Calculated properties

vacancy-compensated Ba-doped Pca2₁ ZrO2, Ba on 3.12% of cation sites and vacancies on 1.56% of O sites, polar-phase (111) in-plane lattice, ε∥ = -3%, this phase in its lowest-energy epitaxial orientation, single quasirandom Zr31BaO63 supercell by r²SCAN+rVV10 → volume per cation site 32.98 Å³, mean in-plane stress (positive if tensile) -12.5 GPa